r2SCAN+rVV10+SOC run on Zr10CuAuSn6 (P-31m) finished: cell volume per atom = 21.2 Å3/atom
SevenNet-l3i5 (machine-learned potential) run on Ga4Al3InSb8 (R3m) finished: cell volume per atom = 30.7 Å3/atom
GGA-PBEsol run on B2 MnPd (Pm-3m), (110) surface, 4.3 Å film (remark: not the ground state) finished: mean nearest-neighbour distance = 2.601 Å, film thickness measured between the outermost atomic centers = 2.293 Å, min. internuclear distance = 2.601 Å
GGA-PBE run on Pd2GeSi (Pmn21) finished: cell volume per atom = 15.8 Å3/atom